First-principles data

compound	space group	case	functional	remark	result
bare, unpassivated (110) NiAl	-	O atom (bonded to N, and to Al of the surface) of intact adsorbed Co(CO)3(NO), coverage 1.08 per nm²	r2SCAN+rVV10	-	bond length O-N 1.41 Å; bond length O-Al (to the surface) 1.81 Å; height above the adsorbate-free surface's top heavy atom 1.7 Å
amorphous indium gallium zinc oxide with an atomic ratio of In:Ga:Zn = 1:1:4	-	O atom (bonded to 1 Ga and 3 Zn; 3.67 Å from the defect) at an O vacancy (charge +2; the missing O was bonded to 1 In, 1 Ga and 1 Zn; nearest metals Ga at 1.9 Å, In at 2.1 Å, Zn at 2.3 Å, Zn at 3.2 Å and Zn at 3.3 Å)	r²SCAN	such values missed their lab check; a learned potential made the glass; includes a lasting rearrangement of the glass; the sign means little, as η is near 1	quadrupole coupling C_Q of ¹⁷O -2.37 MHz; field-gradient asymmetry η 0.96
carbon adatom on carbon-precovered molybdenum (321) (9.0 × 10¹⁴ preadsorbed atoms/cm²)	-	1.11 nm² cell	optB88-vdW//rev-vdW-DF2	the same calculation in rev-vdW-DF2 missed its lab check on clean surfaces; the surface itself rearranges; the layer rearranges into a higher form than its reference, and a lower one may exist; the search may have missed a lower arrangement of the layer; may include a further rebuilding of the surface	formation energy (against CH4(g) and H2(g)) 1.76 eV; change in adsorption energy from the clean surface (positive if weaker) 0.72 eV
homogeneous gas reaction in which PtCl₂(CO) oxidatively adds SiH₂Cl₂ to afford Pt(SiH₂Cl)Cl₃(CO)	-	-	ωB97X-D3(BJ)	a species has a lower, rearranged form	Si-Cl distance (broken bond, in the product) 3.35 Å; Si-Cl Mayer bond order (broken bond, in the product) 0.07; Pt-Si distance (new bond in the product) 2.40 Å; Pt-Si Mayer bond order (new bond in the product) 0.61; Pt-Cl distance (new bond in the product) 2.29 Å; Pt-Cl Mayer bond order (new bond in the product) 0.80
InGaZnO₄ (IGZO)	P2/m	magnesium–vacancy defect pair (Mg_Zn–Vac_Zn), Ga and Zn ordered in rows, charge -1, spin 1/2, about C1 symmetry, nucleus: O with 2 Ga at 1.87 to 2.15 Å and 2 Zn at 2.00 to 2.03 Å, 2.53 Å from the atom with the most spin	DD-PBE0 on HSE06 geometries	this charge is never the stable one	isotropic ¹⁷O hyperfine coupling a -10.9 MHz; axial ¹⁷O hyperfine coupling b (A∥ = a + 2b) -13.1 MHz; quadrupole coupling eQVzz/h of ¹⁷O -2.81 MHz; net spin on the atom (in its Voronoi cell) 0.071 electrons
β-silicon nitride	P6₃/m	gold-for-silicon substitution (Au_Si), charge +1, spin 1, about C1 symmetry, nucleus: Si with 4 N at 1.70 to 1.77 Å, 1.77 Å from the atom with the most spin	HSE06	the isotropic part lacks core polarization	isotropic ²⁹Si hyperfine coupling a 8.96 MHz; axial ²⁹Si hyperfine coupling b (A∥ = a + 2b) -0.28 MHz
bare Ru(0001) versus α-cristobalite SiO2(101) with 4.9 Cl per nm²	-	initial uptake of tricarbonyl(trimethylenemethane)ruthenium after the inhibitor aniline (100 Pa; a layer with a one-molecule gap in each cell wherever it stays), precursor at 10 Pa	transition-state theory on r2SCAN+rVV10 (no better than guessing on published processes)	this method missed its lab check on sticking probabilities; first steps on ideal surfaces, not a film's selectivity; this approach missed its lab check on selectivity; uptake on Ru(0001) may be too high	log10 of the uptake rate on Ru(0001) over that on chlorinated cristobalite (150 °C) 20.6; log10 of the uptake rate on Ru(0001) over that on chlorinated cristobalite (250 °C) 17.2; log10 of the uptake rate on Ru(0001) over that on chlorinated cristobalite (350 °C) 14.9
interstitial hydrogen in amorphous indium gallium zinc oxide (In:Ga:Zn = 2:1:3)	-	-	HSE06 (relaxed in HSE06)	a learned potential made the glass; the activation energy is too high, to judge by measurements	standard deviation over samples of the long-range migration barrier from the deepest site (charge +1) 0.14 eV
amorphous SiO₂ with 4.1 OH per 100 Å² of surface	-	reaction O-H* + HfCp2Cl2 → O-Hf(C5H5)2Cl* + HCl (HfCp2Cl2 = dichlorobis(cyclopentadienyl)hafnium), 1.45 nm² cell	HSE06-D3(BJ)//r2SCAN+rVV10	not checked against measurements; one patch of a glass that a learned potential made; the slab has a lower form	reaction energy (from the separated reactants to the adsorbed products) -0.53 eV; reaction energy (from the separated reactants to the separated products) -0.26 eV; desorption energy of the gaseous product 0.27 eV
N at the Σ3 (111)[1-10] symmetric tilt grain boundary in fcc Ir	-	one solute atom per 0.77 nm²	PBEsol	the same calculation in r2SCAN missed its lab check	segregation energy from an interstitial site in bulk Ir (negative if bound) (most stable site) -0.08 eV
monoclinic gallium(III) oxide	-	nitrogen in an interstitial position (Nᵢ), net spin 2 μB at charge +1 and 1 μB at charge 0, in a metastable form at charge +1	HSE06	the host also self-traps holes; such values missed their lab check	emission width at 0 K (hole capture at charge 0) 0.57 eV
appearance of Bi⁺ from gas-phase BiF under electron impact (co-products: F + 2 e⁻)	-	-	PBE0-D3(BJ)//ωB97X-D3(BJ)	not checked against measurements; an atom's spin-orbit lowering may be too small	thermochemical threshold energy at 0 K 11.22 eV